[DFT (PBEsol)] GdAg2 [I4/mmm], (001) surface, 13.9 Å film: mean distance to the nearest neighbour = 2.999 Å, distance between the film's outermost nuclei = 12.45 Å, shortest distance between two atoms = 2.956 Å